Calculated properties

the Y vacancy on Al/Y-terminated C15 Al2Y(110), ideal cut, lowest-energy termination; DFT (PBEsol) (remark: not checked against measurements; this ideal face wouldn't be stable in equilibrium); effective formation energy (against the bulk, stoichiometric crystal at 300 °C) 0.52 eV
cobalt monosilicide in P213, No. 198, Si_i; r2SCAN meta-GGA (remark: not checked against measurements; its lowest form is Si on Co's site plus Co interstitial); effective formation energy (stoichiometric crystal at 300 °C) 6.43 eV; binding energy (positive if they attract) (Si on Co's site and Co interstitial) 1.89 eV
scandium trialuminide in Pm-3m, No. 221, Al_Sc–V_Sc defect complex; DFT (PBEsol) (remark: the same calculation in r2SCAN missed its lab check on diffusion in compounds); effective formation energy (stoichiometric crystal at 300 °C) 2.99 eV
Si vacancy in the terminating Si layer of I4/mmm Pt2Si(001), ideal cut, lowest-energy termination; r2SCAN meta-GGA (remark: not checked against measurements; this ideal face wouldn't be stable in equilibrium); effective formation energy (against the bulk, stoichiometric crystal at 300 °C) -0.33 eV
the Si adatom on Si-terminated fluorite CoSi2(311), ideal cut, lowest-energy termination; r2SCAN meta-GGA (remark: not checked against measurements; this ideal face wouldn't be stable in equilibrium); effective formation energy (against the bulk, stoichiometric crystal at 300 °C) -0.47 eV
the Al vacancy on Al-terminated Cmmm Al2Ti(110), ideal cut, lowest-energy termination, with the a axis shorter than b; RPBE (remark: not checked against measurements; uses lower magnetic states in which it wasn't relaxed; this ideal face wouldn't be stable in equilibrium); effective formation energy (against the bulk, stoichiometric crystal at 300 °C) 0.16 eV
Al3Ni in Pnma, Al on Ni's site paired with one Ni vacancy; DFT (PBEsol) (remark: the same calculation in r2SCAN missed its lab check on diffusion in compounds); effective formation energy (stoichiometric crystal at 300 °C) 2.57 eV
single Ta vacancy on Si-terminated Ta2Si(211) (CuAl2 type), top atoms shifted to the lowest form found in the cut's own cell; RPBE (remark: not checked against measurements; a lower form of the defect may exist; uses lower magnetic states in which it wasn't relaxed; this form of the face wouldn't be stable in equilibrium); effective formation energy (against the bulk, stoichiometric crystal at 300 °C) 1.26 eV
Zr vacancy on Si-terminated C49 ZrSi2(021), ideal cut; DFT (PBEsol) (remark: not checked against measurements; its lowest form is Si vacancy plus Si on Zr's site; a lower form of the defect may exist; may not be converged with the cell's size; another, rearranged cut of this plane is lower; this ideal face wouldn't be stable in equilibrium); effective formation energy (against the bulk, stoichiometric crystal at 300 °C) 0.95 eV
ZrAl in Cmcm, No. 63, V_Al; DFT (PBEsol) (remark: the same calculation in r2SCAN missed its lab check on diffusion in compounds); effective formation energy (stoichiometric crystal at 300 °C) 2.18 eV
gold dialuminide in Fm-3m, No. 225, V_Al; r2SCAN meta-GGA (remark: this method missed its lab check on diffusion in compounds); effective formation energy (stoichiometric crystal at 300 °C) 1.56 eV
Ni adatom on NiSi(011) (MnP-type, Si-terminated), ideal cut, lowest-energy termination; RPBE (remark: not checked against measurements); effective formation energy (against the bulk, stoichiometric crystal at 300 °C) 0.97 eV
Al3Nb in I4/mmm, Al-Nb divacancy, D022 structure; RPBE (remark: the same calculation in r2SCAN missed its lab check on diffusion in compounds); effective formation energy (stoichiometric crystal at 300 °C) 3.14 eV
LaSi2 in I41/amd, La-Si divacancy; RPBE (remark: the same calculation in r2SCAN missed its lab check on diffusion in compounds); effective formation energy (stoichiometric crystal at 300 °C) 1.42 eV
AuAl in P21/m, No. 11, V_Au, cell with β = 92°; RPBE (remark: the same calculation in r2SCAN missed its lab check on diffusion in compounds); effective formation energy (stoichiometric crystal at 300 °C) 0.65 eV
Mo3Al in Pm-3n, No. 223, V_Al; r2SCAN meta-GGA (remark: this method missed its lab check on diffusion in compounds); effective formation energy (stoichiometric crystal at 300 °C) 3.08 eV
Al2Lu in Fd-3m, No. 227, Al–Lu vacancy pair; RPBE (remark: the same calculation in r2SCAN missed its lab check on diffusion in compounds); effective formation energy (stoichiometric crystal at 300 °C) 2.97 eV
Al8Mo3 in C2/m, Al-Mo divacancy, cell with β = 101°; DFT (PBEsol) (remark: the same calculation in r2SCAN missed its lab check on diffusion in compounds); effective formation energy (stoichiometric crystal at 300 °C) 2.98 eV
calcium vacancy on the calcium-terminated (110) face of CaSi in the CrB structure, ideal cut, lowest-energy termination; RPBE (remark: not checked against measurements; uses lower magnetic states in which it wasn't relaxed; this ideal face wouldn't be stable in equilibrium); effective formation energy (against the bulk, stoichiometric crystal at 300 °C) 0.05 eV
single Zr atom adsorbed on the (10-11) surface (Al/Zr termination) of P6/mmm-structured Zr4Al3, top atoms shifted to the lowest form found in the cut's own cell; DFT (PBEsol) (remark: not checked against measurements; its lowest form is Zr on Al's site plus Al adatom); effective formation energy (against the bulk, stoichiometric crystal at 300 °C) 0.97 eV
the Al adatom on Al/Cu-terminated C2/m CuAl(001), ideal cut, lowest-energy termination, cell with β = 125°; RPBE (remark: not checked against measurements); effective formation energy (against the bulk, stoichiometric crystal at 300 °C) 0.30 eV
Si surface vacancy on C40 VSi2(10-11) (Si-terminated), top atoms shifted to the lowest form found in the cut's own cell; RPBE (remark: not checked against measurements; uses lower magnetic states in which it wasn't relaxed; this form of the face wouldn't be stable in equilibrium); effective formation energy (against the bulk, stoichiometric crystal at 300 °C) 0.39 eV
the Ti vacancy on Si/Ti-terminated FeB-type TiSi(101), ideal cut, lowest-energy termination; DFT (PBEsol) (remark: not checked against measurements); effective formation energy (against the bulk, stoichiometric crystal at 300 °C) 1.03 eV
Rh2Si in Pnma, No. 62, Rh–Si vacancy pair; DFT (PBEsol) (remark: the same calculation in r2SCAN missed its lab check on diffusion in compounds); effective formation energy (stoichiometric crystal at 300 °C) 3.14 eV